crystal & symmetry & system & method & remark & result \\
\hline
lone Ir adatom on an Zr-doped Ir(111) surface (1/4 of top-layer sites substituted) & - & - & RPBE & not checked against measurements; functionals disagree on its spin; the added element's arrangement is assumed & activation energy for adatom hopping along the easiest direction 0.712 eV; activation energy for adatom exchange with a surface atom 1.055 eV \\
amorphous multicomponent oxide with In, Ga and Zn cations in a mole ratio of 2:1:1 & - & O atom (bonded to 3 In and 1 Ga; to 2 In, 1 Ga and 1 Zn without the defect; 3.77 Å from the defect) at an O vacancy holding two H (charge +2; as one H on metal and a hydroxyl; the missing O was bonded to 1 In, 1 Ga and 1 Zn; nearest metals Ga at 1.8 Å, Zn at 2.1 Å, In at 2.1 Å, Ga at 3.0 Å and Zn at 3.6 Å) & r²SCAN & such values missed their lab check; a learned potential made the glass; includes a lasting rearrangement of the glass & ¹⁷O quadrupole coupling C_Q (eQV_zz/h) 5.09 MHz; quadrupolar asymmetry parameter η$_{Q}$ 0.54 \\
InTaS$_{2}$ & P-6m2, #187 & r2SCAN structure & r2SCAN + Boltzmann transport with a constant mean free path & this method missed its lab check; a component's sign depends on the scattering that is assumed; so anisotropic that a polycrystal's value can lie far from the mean & ordinary Hall effect (OHE) coefficient in a weak a-axis magnetic field at 295 K (negative for electrons) 5.14 ×10⁻¹⁰ m³/C; initial slope dρ_H/dB of the ordinary Hall resistivity at 295 K for B ∥ c (negative if electron-like) 2.58 ×10⁻¹⁰ m³/C; direction-averaged initial slope dρ_H/dB of the ordinary Hall resistivity at 295 K (negative if electron-like) 4.29 ×10⁻¹⁰ m³/C \\
aqueous-phase hydrolysis of the B-O linkage by water in the B(OH)$_{2}$-OB(OH)$_{2}$ cluster representing B$_{2}$O$_{3}$ & - & 3 further explicit waters, in pure water, associative path & PBE0-D3(BJ)/SMD//B3LYP-D4 & this method missed its lab check & G$_{rel}$ of the product complex (25 °C, reference: infinitely separated reactants) -0.7 kJ/mol \\
monoclinic zirconium oxide & - & fluorine-for-oxygen substitution, threefold O site, charge +1, no free-carrier scattering, 1e20 defects/cm³ & HSE06 (partly with r2SCAN force constants) + T-matrix and Boltzmann transport & the same calculation in r2SCAN missed its lab check on dopants that give free carriers; the defect's scattering is probably a little low; the host's anharmonic force constants fit less well than usual & ⟨τ$_{ph}$-def⁻¹⟩ at 1.5 THz 0.16 ns⁻¹; ⟨τ$_{ph}$-def⁻¹⟩ at 2 THz 0.49 ns⁻¹; ⟨τ$_{ph}$-def⁻¹⟩ at 3 THz 3.4 ns⁻¹; ⟨τ$_{ph}$-def⁻¹⟩ at 4 THz 21 ns⁻¹; ⟨τ$_{ph}$-def⁻¹⟩ at 6 THz 46 ns⁻¹; ⟨τ$_{ph}$-def⁻¹⟩ at 8 THz 52 ns⁻¹ \\
polar orthorhombic (Pca21) HfO2 with La on 6.25% of the cation sites, Y on 6.25% of the cation sites and compensating vacancies on 3.12% of the O sites & - & stress-free, one quasi-random Hf28La2Y2O62 cell & HSE & not checked against measurements & mean electronic dielectric constant 4.32 \\
polar orthorhombic (Pca21) ZrO2 with Y on 6.25% of the cation sites and compensating vacancies on 1.56% of the O sites & - & clamped to the polar phase's (111) plane at 0% biaxial strain, in its own lowest orientation, one quasi-random Zr30Y2O63 cell & HSE06 on r2SCAN+rVV10 geometries & not checked against measurements & ΔE$_{HOMO}$ relative to the polar Pca2_1 film, aligned at the anions 0.00 eV; conduction band edge relative to that of the polar Pca21 film, with levels aligned at the anions 0.00 eV \\
MeOH adsorbed on a free monolayer of MoS2 & - & coverage 0.72 per nm², intact & HSE06-D3//r2SCAN+rVV10 & not checked against measurements & ΔE$_{ads}$ (negative means binding) -0.27 eV \\
amorphous Al$_{2}$O$_{3}$ surface with an OH density of 7.2 nm⁻² & - & reaction O-H* + WCl5 → O-WCl4* + HCl at a full inhibitor layer of acetylacetone (enol) (bound by Hacac + OH* → C5H7O2* + H2O; 3.6 per nm²), 1.11 nm² cell, gas at 10 Pa & transition-state theory on r2SCAN+rVV10 & not checked against measurements; a surface atom is drawn up, over an unknown barrier; an unconfirmed saddle; one patch of a glass that a learned potential made; the slab has a lower form; with estimated vibrations & log10 of the net turnover frequency in s⁻¹ at 250 °C, neglecting competing reactions -9.8; log10 of the net turnover frequency in s⁻¹ at 400 °C, neglecting competing reactions -7.8; log10 of the net turnover frequency in s⁻¹ at 550 °C, neglecting competing reactions -6.5 \\
interstitial H in a stack of amorphous HfO$_{2}$ sandwiched between TaN(001) electrodes & - & 3.2 Å inside the electrode from interface 1, 8.0×10¹³ per cm² & HSE & one site in one model; includes a wider rearrangement of the stack; not checked against measurements & E$_{form}$ (E$_{F}$ = electrode Fermi level, μ referenced to molecular H$_{2}$) 1.45 eV \\
Cu (111), bare & - & reaction thiophene → C4H4S* (with its ring open), 0.88 nm² cell & RPBE//r2SCAN+rVV10 & r2SCAN+rVV10 missed its lab check on barriers & ΔE‡ (from the adsorbed state) 1.22 eV; saddle-point energy relative to the isolated reactants 1.74 eV \\
CH$_{3}$C(CH$_{3}$)OH adsorbed on the W(110) surface & - & - & optB88-vdW//rev-vdW-DF2 & the same calculation in rev-vdW-DF2 missed its lab check & formation energy taking CH$_{4}$(g), H$_{2}$O(g) and H$_{2}$(g) as reference states 1.47 eV \\
H$_{2}$SO$_{4}$-mediated Hf–O bond scission in the HfO$_{2}$ model cluster Hf(OH)$_{3}$-OHf(OH)$_{3}$ in water & - & 3 further explicit waters, etchant at 1 mol/L, its parts already together, a path on which the metal first binds the new group & PBE0-D3(BJ)/SMD//B3LYP-D4 & this method missed its lab check; the change with temperature is unreliable; the metal has fewer neighbors than in many solids, so may react far more easily than its film; the metal may hold too few waters; ωB97M-V's barriers on metals are below measured ones; forms with a further bridge, which can be much lower, were left out & log₁₀(k$_{TST}$/s⁻¹) per bond (80 °C, [preassociated etchant] = 1 M) 5.3; log₁₀(k$_{TST}$/s⁻¹) per bond (160 °C, [preassociated etchant] = 1 M) 6.7 \\
Ru substituting for Cu in amorphous Cu$_{50}$Ta$_{50}$ & - & mean over sites & r²SCAN & a learned potential made the glass & QTAIM charge of Ru -1.06 e; Bader volume of Ru 17.0 Å³; Ru magmom 0.0 μB; shortest Ru–X distance (X = any atom) 2.52 Å \\
β-Si3N4 & P63/m & B on Si's site next to a vacancy of N, charge +1, spin 1/2, on the N site with 3 Si at a mean 1.73 Å, about Cs symmetry, nucleus: N with 3 Si at 1.73 to 1.75 Å, 3.36 Å from the atom with the most spin, mean of 2 alike & r2SCAN on HSE06 geometries & this charge is never the stable one; in a test radical the isotropic part was over 25% off the all-electron value & a$_{iso}$(¹⁴N) 1.68 MHz; axial part b of the ¹⁴N hyperfine interaction (A∥ = a$_{iso}$ + 2b) 1.09 MHz \\
Si dangling bond (backed by three O) with added H near the interface of nitrided SiO2 on Si0.75Ge0.25(110) strained to Si & - & 6.1 Å into the amorphous SiO2 from interface 1 & HSE & one site in one model; a lower structure may be missing; this method missed its lab check & passivation energy ΔE$_{pass}$ w.r.t. molecular H$_{2}$ at E$_{F}$ − E$_{VBM}$ = E$_{g}$/2 in Si$_{0.75}$Ge$_{0.25}$ (< 0 if exothermic) -1.94 eV \\
the gas-phase abstraction AlH(CH3)2 + CH3 → AlH(CH2)(CH3) + CH4 & - & - & transition-state theory with Eckart tunneling on PW6B95-D3(BJ)//ωB97X-D3(BJ) & - & log10 of the high-pressure-limit rate constant (cm³ molecule⁻¹ s⁻¹) at 100 °C -17.2; log10 of the high-pressure-limit rate constant (cm³ molecule⁻¹ s⁻¹) at 200 °C -16.4; log10 of the high-pressure-limit rate constant (cm³ molecule⁻¹ s⁻¹) at 300 °C -15.8; log10 of the high-pressure-limit rate constant (cm³ molecule⁻¹ s⁻¹) at 400 °C -15.3 \\
tetragonal PbTiO3 & P4mm & In on Pb's site & r2SCAN with HSE06 band edges & a further charge may be stable; this method missed its lab check & upper limit of the stable charge-state range 1 e; lowest thermodynamically stable charge state -1 e \\
Σ15 (5-12)[11-2] symmetric tilt grain boundary in fcc Rh & - & - & r2SCAN + Landauer transport & this method missed its lab check & ASR (area-specific resistance) 0.333 fΩ m²; mean electron reflection probability 44.1 %; Landauer conductance divided by cross-sectional area 1.323 ×10¹⁵ S/m² \\
wurtzite GaN with B on 8.33% of the cation sites & - & (0001) film at -1% biaxial strain, one quasi-random Ga44B4N48 cell, uniform polarization reversal through the layered hexagonal structure & GGA-PBEsol & not checked against measurements & ΔE$_{sw}$ (switching barrier) 504.0 meV per formula unit; total energy change on polarization reversal with the dopant configuration frozen -0.1 meV per formula unit \\
a stack of h-BN on monolayer MoS2 & - & interface 2 & r2SCAN+rVV10 & the same calculation in HSE06 missed its lab check & valence band offset (VBM of monolayer MoS2 less that of h-BN) 0.11 eV; conduction band offset (CBM of h-BN less that of monolayer MoS2) 2.89 eV \\
HfCuSi & Pnma & r2SCAN structure, axes b < a < c & LAK + Boltzmann transport with a constant mean free path & the same calculation in r2SCAN missed its lab check & Hall carrier density at 295 K from the absolute value of the average Hall coefficient 2.21 ×10²² cm⁻³; Hall mobility at 295 K divided by the mean free path in nm 1.54 cm² V⁻¹ s⁻¹ \\
reaction Mo(CH2CHCH2)Cp(CO)2* + O* → Mo(cyclo[CCHCHCHCH])(CH2CHCH2)(CO)2* + OH* on Mo(111) & - & - & harmonic transition-state theory on optB88-vdW//rev-vdW-DF2 & the same calculation in rev-vdW-DF2 missed its lab check on barriers & log10 of the reverse rate coefficient in s⁻¹ per surface site at 300 °C, for unit coverages of the reacting species 5.4 \\
rutile germanium oxide & P4$_{2}$/mnm, #136 & indium-for-germanium substitution, charge -1, no free-carrier scattering, averaged over directions & HSE06 (partly with r2SCAN force constants) + T-matrix and Boltzmann transport & the same calculation in r2SCAN missed its lab check on dopants that give free carriers; the defect's scattering is probably a little low & defect concentration giving Δκ$_{L}$/κ$_{L}$,0 = −10% at room temperature 3.5e+19 cm^-3; defect concentration giving Δκ$_{L}$/κ$_{L}$,0 = −50% at room temperature 6.5e+20 cm^-3 \\
Mn substituting for Al at the (101)[010] symmetric tilt grain boundary in θ-CuAl2 & - & 1.08 solute atoms per nm² & r2SCAN + Landauer transport & this method missed its lab check on pure metals' clean boundaries; a lower structure of the clean boundary exists; what a magnetic solute adds depends strongly on the functional; may not be converged & Δγ$_{GB}$ (specific resistance change from the clean GB) 0.053 fΩ m²; ASR (area-specific resistance) 0.722 fΩ m²; mean electron reflection probability 41.3 %; Landauer conductance divided by cross-sectional area 0.5729 ×10¹⁵ S/m² \\
homogeneous gas reaction VOCl$_{3}$ + H$_{2}$ → VH(OH)Cl$_{3}$ (addition route) & - & - & transition-state theory with Eckart tunneling on ωB97M-V//ωB97X-D3(BJ) & not checked against measurements; may be far slower at low pressure & log10 of the high-pressure-limit rate constant (cm³ molecule⁻¹ s⁻¹) at 100 °C -38.8; log10 of the high-pressure-limit rate constant (cm³ molecule⁻¹ s⁻¹) at 200 °C -33.4; log10 of the high-pressure-limit rate constant (cm³ molecule⁻¹ s⁻¹) at 300 °C -29.7; log10 of the high-pressure-limit rate constant (cm³ molecule⁻¹ s⁻¹) at 400 °C -27.1 \\
thermal ALD, film: WSi$_{2}$, starting surface: tetragonal WSi$_{2}$(112), Si-terminated, pulse sequence: WCl$_{5}$, SiH$_{3}$N(CH$_{3}$)$_{2}$ & - & doses: 10 Pa for 2 s then 100 Pa for 10 s, with 5 s purges & a mean-field microkinetic model on r2SCAN+rVV10//rev-vdW-DF2 (worse than guessing on published processes) & this model missed its lab check; some by-products' volatility is assumed; saturation is unsure, as dense layers rebuild the surface; no growth of WSi2, with solid WCl2 favoured; that may be false, as this functional puts deposition too far uphill; not yet steady & net Si GPC at 100 °C -0.016 atoms/nm²; net W GPC at 100 °C 0.00 atoms/nm² \\
isolated neutral Ti–Au diatomic system & - & lowest electronic state found, the interaction energy over the bare nuclei's repulsion & scalar-relativistic r2SCAN & not checked against measurements; r2SCAN's free Ti atom has a configuration that isn't the lowest in CCSD(T) & ratio of the interatomic potential to the unscreened nuclear Coulomb repulsion at 1 Å 0.00620; ratio of the interatomic potential to the unscreened nuclear Coulomb repulsion at 1.1 Å 0.00427; ratio of the interatomic potential to the unscreened nuclear Coulomb repulsion at 1.2 Å 0.00293; ratio of the interatomic potential to the unscreened nuclear Coulomb repulsion at 1.3 Å 0.00201; ratio of the interatomic potential to the unscreened nuclear Coulomb repulsion at 1.4 Å 0.00135; ratio of the interatomic potential to the unscreened nuclear Coulomb repulsion at 1.5 Å 0.000888 \\
isolated neutral Mn–Lu diatomic system & - & lowest electronic state found, head-on collision, by centre-of-mass energy & scalar-relativistic PBE0 & not checked against measurements & internuclear separation at closest approach for E = 1 eV 1.970 Å; internuclear separation at closest approach for E = 3 eV 1.756 Å; internuclear separation at closest approach for E = 10 eV 1.496 Å; internuclear separation at closest approach for E = 30 eV 1.273 Å; internuclear separation at closest approach for E = 100 eV 1.033 Å; internuclear separation at closest approach for E = 300 eV 0.830 Å \\
TaF$_{4}$/TaSi$_{2}$(10-12) (Si-terminated) & - & - & rev-vdW-DF2 & - & ΔZPE_ads 0.03 eV; q$_{Bader}$(ads) -0.60 e; ΔΦ$_{ads}$ at an area of 1.53 nm² per adsorbate 0.17 eV; harmonic ν$_{max}$ of the adsorbate 659 cm-1 \\
amorphous InGaZnO4 of low density (4.75 g/cm³) & - & Zn atom (bonded to 4 O; 3.08 Å from the defect) at an O vacancy holding one H (charge -1; as H on metal; the missing O was bonded to 1 In, 1 Ga and 2 Zn; nearest metals Zn at 1.7 Å, Ga at 2.0 Å, Zn at 2.3 Å, In at 2.5 Å and Zn at 3.2 Å) & HSE06 on r2SCAN geometries & such values missed their lab check; a learned potential made the glass; it may ionize in a larger cell; metals trap two of the electrons, and in HSE06 such forms are almost never as stable as charge +1; the sign means little, as η is near 1 & ⁶⁷Zn quadrupole coupling constant (C_Q) 25.0 MHz \\
H-terminated Si(110) & - & reaction GeH2(g) + H* → GeH3* (insertion in a surface bond) at a surface Si atom, 1.25 nm² cell & RPBE//r2SCAN+rVV10 & not checked against measurements & transition-state energy relative to the adsorbed state 0.26 eV; energy of the transition state above the separated reactants -0.10 eV; ΔE‡_rev 1.38 eV \\